Simulation summary

According to ωB97M-V/C-PCM//B3LYP-D4, the aqueous cleavage of the Mo-O bond of MoO2(OH)-OMoO2OH (a cluster model of MoO3) by OH⁻ (2 further explicit waters, etchant at 1 mol/L, hydrolysis) (remark: this method missed its lab check; the metal has fewer neighbors than in many solids, so may react far more easily than its film; the metal may hold too few waters; ωB97M-V's barriers on metals are below measured ones; forms with a further bridge, which can be much lower, were left out) has a Gibbs energy barrier at 25 °C (largest rise from the reactants or any minimum reached first) of 14.8 kJ/mol and a log10 of the Eyring rate per bond in s⁻¹ (25 °C, 1 mol/L of etchant) of 10.2.
At the ωB97M-V/C-PCM//B3LYP-D4 level, the aqueous cleavage of the Si-O bond of Si-OH at a corner of the cube Si8O12, whose other corners bear H (a cluster model of SiO2) by acid hydrolysis with H3O⁺ (3 further explicit waters, etchant at 1 mol/L, associative path) (remark: this method missed its lab check; probably too high, as the hydronium must stay beside the bond) shows a Gibbs energy barrier at 25 °C (largest rise from the reactants or any minimum reached first) of 93.2 kJ/mol and a log10 of the Eyring rate per bond in s⁻¹ (25 °C, 1 mol/L of etchant) of -3.5.
At the ωB97M-V/C-PCM//B3LYP-D4 level, the cleavage of the Al–Sb bond by aqueous OH⁻ in the AlCl2(H2O)-SbH2 cluster model of AlSb (3 further explicit waters, etchant at 1 mol/L, hydrolysis) (remark: this method missed its lab check; the metal has fewer neighbors than in many solids, so may react far more easily than its film; the metal may hold too few waters; ωB97M-V's barriers on metals are below measured ones) shows a Gibbs energy barrier at 25 °C (largest rise from the reactants or any minimum reached first) of 8.7 kJ/mol and a log10 of the Eyring rate per bond in s⁻¹ (25 °C, 1 mol/L of etchant) of 11.3.
At the r²SCAN-D4/SMD//B3LYP-D4 level, the aqueous-phase reaction of H2O with SiH(SiH3)2-SiH3 (Si cluster model) that breaks the Si-Si bond (2 further explicit waters, in pure water, direct path with no adduct) (remark: this method missed its lab check) shows a Gibbs energy barrier at 25 °C (largest rise from the reactants or any minimum reached first) of 146.0 kJ/mol and a log10 of the Eyring rate per bond in s⁻¹ (25 °C, in pure water) of -12.8.
According to ωB97M-V/C-PCM//B3LYP-D4, Ta–N bond cleavage in TaO(OH)2-NHTaO(OH)2 (a cluster model of an oxidized tantalum nitride surface) by OH⁻ in aqueous solution (3 further explicit waters, etchant at 1 mol/L, hydrolysis) (remark: this method missed its lab check; the metal has fewer neighbors than in many solids, so may react far more easily than its film; the metal may hold too few waters; ωB97M-V's barriers on metals are below measured ones; forms with a further bridge, which can be much lower, were left out) has a Gibbs energy barrier at 25 °C (largest rise from the reactants or any minimum reached first) of 40.2 kJ/mol and a log10 of the Eyring rate per bond in s⁻¹ (25 °C, 1 mol/L of etchant) of 5.7.
According to PBE0-D3(BJ)/SMD//B3LYP-D4, the aqueous cleavage of the Ge-Si bond of Ge(OH)F2-SiH3 (a cluster model of SiGe) by OH⁻ (3 further explicit waters, etchant at 1 mol/L, associative path) (remark: this method missed its lab check; ωB97M-V's barriers for Ge and SiGe are far above those from measured etch rates) has a Gibbs energy barrier at 25 °C (largest rise from the reactants or any minimum reached first) of 140.3 kJ/mol and a log10 of the Eyring rate per bond in s⁻¹ (25 °C, 1 mol/L of etchant) of -11.8.
At the r²SCAN-D4/SMD//B3LYP-D4 level, the aqueous cleavage of the Si-O bond of SiF3-OSiH3 (a cluster model of SiO2) by water (no further explicit waters, etchant at 1 mol/L, associative path) (remark: this method missed its lab check) shows a Gibbs energy barrier at 25 °C (largest rise from the reactants or any minimum reached first) of 103.1 kJ/mol and a log10 of the Eyring rate per bond in s⁻¹ (25 °C, in pure water) of -5.3.
At the ωB97M-V/SMD//B3LYP-D4 level, the cleavage of the Ge–Si bond by aqueous OH⁻ in the GeH(SiH3)F-SiH3 cluster model of SiGe (3 further explicit waters, etchant at 1 mol/L, associative path) (remark: this method missed its lab check; ωB97M-V's barriers for Ge and SiGe are far above those from measured etch rates) shows a Gibbs energy barrier at 25 °C (largest rise from the reactants or any minimum reached first) of 110.9 kJ/mol, a log10 of the Eyring rate per bond in s⁻¹ (25 °C, 1 mol/L of etchant) of -6.6 and a log10 of the second-order Eyring rate constant per bond in L mol⁻¹ s⁻¹ (25 °C, dilute limit) of -4.7.
At the ωB97M-V/C-PCM//B3LYP-D4 level, the aqueous oxidation of the Si-H bond of SiH(GeH3)2-H (a cluster model of SiGe) by peracetic acid with HF (3 further explicit waters, etchant at 1 mol/L, its parts already together, one-step oxidation) (remark: this method missed its lab check) shows a Gibbs energy barrier at 25 °C (largest rise from the reactants or any minimum reached first) of 145.1 kJ/mol and a log10 of the Eyring rate per bond in s⁻¹ (25 °C, 1 mol/L of preassociated etchant) of -12.6.
At the PBE0-D3(BJ)/SMD//B3LYP-D4 level, the aqueous oxidation of the Si-Si bond of SiF3-SiH2PH2 (a cluster model of phosphorus-doped silicon) by HO2⁻ (3 further explicit waters, etchant at 1 mol/L, multistep oxidation) (remark: this method missed its lab check) shows a Gibbs energy barrier at 25 °C (largest rise from the reactants or any minimum reached first) of 22.2 kJ/mol and a log10 of the Eyring rate per bond in s⁻¹ (25 °C, 1 mol/L of etchant) of 8.9.
According to ωB97M-V/SMD//B3LYP-D4, the Si-Si bond rupture of SiH2-Si under attack by water (with help from H3PO4) in aqueous solution, on an edge of a ten-atom cage of silicon with H caps, as on a (100) face (cluster model) (3 further explicit waters, etchant at 1 mol/L, direct path with no adduct) (remark: this method missed its lab check) has a Gibbs energy barrier at 25 °C (largest rise from the reactants or any minimum reached first) of 128.3 kJ/mol, a log10 of the Eyring rate per bond in s⁻¹ (25 °C, 1 mol/L of etchant) of -9.7 and a log10 of the second-order Eyring rate constant per bond in L mol⁻¹ s⁻¹ (25 °C, dilute limit) of -9.7.
According to ωB97M-V/SMD//B3LYP-D4, the wet-etch step in which aqueous NH2OH, reacting through its O, breaks the Mo-O bond of MoO2(OH)-OMoO2OH (cluster model for MoO3) (3 further explicit waters, etchant at 1 mol/L, an alternative to the lowest path found, a path on which the metal first binds the new group) (remark: this method missed its lab check; the metal has fewer neighbors than in many solids, so may react far more easily than its film; the metal may hold too few waters; ωB97M-V's barriers on metals are below measured ones; forms with a further bridge, which can be much lower, were left out) has a Gibbs energy barrier at 25 °C (largest rise from the reactants or any minimum reached first) of 41.8 kJ/mol.
According to r²SCAN-D4/SMD//B3LYP-D4, Si(OH)3-OH + H2O (H2SO4-assisted) in water, Si-O bond cleavage (3 further explicit waters, etchant at 1 mol/L, its parts already together, associative path) (remark: this method missed its lab check) has a Gibbs energy barrier at 25 °C (largest rise from the reactants or any minimum reached first) of 59.1 kJ/mol and a log10 of the Eyring rate per bond in s⁻¹ (25 °C, 1 mol/L of preassociated etchant) of 2.4.
At the PBE0-D3(BJ)/SMD//B3LYP-D4 level, the aqueous cleavage of the Si-H bond of Si(SiH3)2F-H (a cluster model of silicon) by water (helped by H3PO4) (3 further explicit waters, etchant at 1 mol/L, associative path) (remark: this method missed its lab check) shows a Gibbs energy barrier at 25 °C (largest rise from the reactants or any minimum reached first) of 82.2 kJ/mol and a log10 of the Eyring rate per bond in s⁻¹ (25 °C, 1 mol/L of etchant) of -1.6.
At the PBE0-D3(BJ)/SMD//B3LYP-D4 level, aq. H2O2 oxidation of Cd(OH)(H2O)2-SeH (Cd-Se bond, CdSe cluster model) (3 further explicit waters, etchant at 1 mol/L, an alternative to the lowest path found, multistep oxidation) (remark: this method missed its lab check; the vibrations don't confirm a saddle; the metal has fewer neighbors than in many solids, so may react far more easily than its film; the metal may hold too few waters; ωB97M-V's barriers on metals are below measured ones) shows a Gibbs energy barrier at 25 °C (largest rise from the reactants or any minimum reached first) of 102.3 kJ/mol.
According to r²SCAN-D4/SMD//B3LYP-D4, Si-O scission by HO2⁻(aq) (no O-O scission in the anion, SiO2 modeled as the cluster Si(OSiH3)3-OSiH3) (3 further explicit waters, etchant at 1 mol/L, associative path) (remark: this method missed its lab check) has a Gibbs energy barrier at 25 °C (largest rise from the reactants or any minimum reached first) of 52.2 kJ/mol and a log10 of the Eyring rate per bond in s⁻¹ (25 °C, 1 mol/L of etchant) of 3.7.